First-principles data

When neutral hydrogen in an interstitial position in MgZnAl₄O₈ [F-43m] (28-atom supercell) is calculated with DFT (PBE), the total magnetic moment per cell is 1 Bohr magnetons and the largest atomic spin magnetic moment is 0.506 Bohr magnetons.

When nitrogen replacing oxygen in LiIO₃ [P6₃] (5.56% N doping) is calculated with DFT (PBEsol), the total magnetic moment per cell is 0.998 Bohr magnetons and the largest atomic spin magnetic moment is 0.534 Bohr magnetons.

We ran hybrid DFT (HSE06) on neutral tellurium on the lead site (next to 2 Se and 4 Te) in Sn₂Pb₃Se₄Te [I4mm] (30-atom supercell) (remark: doubtful) and found that its total magnetic moment per cell is 0.496 Bohr magnetons and its largest atomic spin magnetic moment is 0.096 Bohr magnetons.

We ran WC on tungsten replacing niobium in MnNbO₄ [Cmmm] (1 of 6 replaced) (remark: doubtful) and found that its total magnetic moment per cell is 0.186 Bohr magnetons and its largest atomic spin magnetic moment is 3.723 Bohr magnetons.

We ran AM05 on vanadium replacing tin in SrSnO₃ [R-3] (1 of 6 replaced) and found that its total magnetic moment per cell is 1 Bohr magnetons and its largest atomic spin magnetic moment is 0.907 Bohr magnetons.

When copper replacing nickel in half-Heusler ZrNiSn [F-43m] (12.5% Cu doping) is calculated with DFT-LDA (remark: doubtful), the total magnetic moment per cell is 0.008 Bohr magnetons and the largest atomic spin magnetic moment is 0.001 Bohr magnetons.

When S substituting for F (next to 1 Hg) in Cs2HgF4 [I4/mmm] (under -1.5% of biaxial strain in the (001) plane (on the ordered crystal's own axes), 1 in 20) is calculated with DFT (r2SCAN), the total magnetic moment per cell is 1 Bohr magnetons and the largest atomic spin magnetic moment is 0.341 Bohr magnetons.

When a neutral indium vacancy in InGaAl₂O₆ [R3] (40-atom supercell) is calculated with DFT (r2SCAN), the total magnetic moment per cell is 3 Bohr magnetons and the largest atomic spin magnetic moment is 0.526 Bohr magnetons.

We ran DFT (PBEsol) on cadmium replacing gallium in Sc₂InGaN₄ [P2₁/m] (1 of 4 replaced) and found that its total magnetic moment per cell is 0.938 Bohr magnetons and its largest atomic spin magnetic moment is 0.136 Bohr magnetons.

We ran DFT-LDA on sulfur replacing nitrogen (site 2 of 4) in SiGe₃N₄O₂ [P1] (1 of 12 replaced) (remark: doubtful) and found that its total magnetic moment per cell is 0.316 Bohr magnetons and its largest atomic spin magnetic moment is 0.100 Bohr magnetons.

We ran hybrid DFT (HSE06) on arsenic replacing tellurium (site 3 of 4) in WTi₃Te₈ [P-6m2] (1 of 32 replaced) (remark: doubtful) and found that its total magnetic moment per cell is 1 Bohr magnetons.

When vanadium replacing cadmium in MgCdTe₂ [R3m] (+0.75% (0001) biaxial strain ({111} of the parent cubic lattice), 25% V-doped) is calculated with WC, the total magnetic moment per cell is 3 Bohr magnetons and the largest atomic spin magnetic moment is 2.431 Bohr magnetons.

When bromine replacing selenium in a sheet of HfSe₂ (7.14% Br doping) is calculated with DFT (PBE) (remark: doubtful: the moment doesn't fit the electron count, so bands are partly filled on this k-mesh), the total magnetic moment per cell is 0.500 Bohr magnetons and the largest atomic spin magnetic moment is 0.044 Bohr magnetons.

We ran DFT (PBE) on a neutral nitrogen vacancy (next to 3 Al and 1 Ga) in YGaAl₂N₄ [P3m1] (32-atom supercell) (remark: doubtful) and found that its total magnetic moment per cell is 0.498 Bohr magnetons and its largest atomic spin magnetic moment is 0.045 Bohr magnetons.

When vanadium replacing hafnium (site 1 of 2) in Hf₂Si₃C₅ [Cm] (1 of 6 replaced) is calculated with WC (remark: doubtful: the moment doesn't fit the electron count, so bands are partly filled on this k-mesh), the total magnetic moment per cell is 0.750 Bohr magnetons and the largest atomic spin magnetic moment is 0.368 Bohr magnetons.

When neutral hydrogen in an interstitial position in TiSiC₂ [P6₃mc] (32-atom supercell) is calculated with DFT (PBEsol) (remark: doubtful), the total magnetic moment per cell is 0.009 Bohr magnetons and the largest atomic spin magnetic moment is 0.001 Bohr magnetons.

When a neutral fluorine vacancy (site 1 of 2) in Li₂MnF₆ [P4₂/mnm] (36-atom supercell) is calculated with PBEsol+U, the total magnetic moment per cell is 13 Bohr magnetons and the largest atomic spin magnetic moment is 3.737 Bohr magnetons.

When neutral tantalum on the yttrium site in M'-YTaO₄ (24-atom supercell) is calculated with DFT (PBE) (remark: doubtful), the total magnetic moment per cell is 2 Bohr magnetons.

We ran DFT (PBEsol) on a neutral W-on-Te antisite in 2H-WTe2 [P63/mmc] (under +2.4% of biaxial strain in the (0001) plane, 24-atom cell) and found that its total magnetic moment per cell is 0.003 Bohr magnetons and its largest atomic spin magnetic moment is 0.001 Bohr magnetons.

When C substituting for N in Ca2AuN [P21/m] (1 in 8) is calculated with PBEsol+D3 (remark: doubtful: the moment doesn't fit the electron count, so bands are partly filled on this k-mesh), the total magnetic moment per cell is 0.771 Bohr magnetons and the largest atomic spin magnetic moment is 0.388 Bohr magnetons.

We ran DFT (r2SCAN) on carbon replacing nitrogen (site 2 of 4) in GeSi₂N₄ [P2₁/m] (12.5% C doping) and found that its total magnetic moment per cell is 1 Bohr magnetons and its largest atomic spin magnetic moment is 0.383 Bohr magnetons.

We ran vdW-DF on a neutral Ba vacancy in tetragonal BaTiO3 [P4mm] (30-atom cell) (remark: doubtful: the moment doesn't fit the electron count, so bands are partly filled on this k-mesh) and found that its total magnetic moment per cell is 1.478 Bohr magnetons and its largest atomic spin magnetic moment is 0.144 Bohr magnetons.

We ran hybrid DFT (HSE06) on a neutral S-on-Co antisite in Co3Sn2S2 [R-3m] (28-atom cell) and found that its total magnetic moment per cell is 9.099 Bohr magnetons and its largest atomic spin magnetic moment is 1.385 Bohr magnetons.

We ran PBE+D3(BJ) on bromine replacing selenium (site 3 of 3) in Sn₄S₅Se₃ [P3m1] (11.1% Br doping) (remark: doubtful) and found that its total magnetic moment per cell is 0.183 Bohr magnetons and its largest atomic spin magnetic moment is 0.010 Bohr magnetons.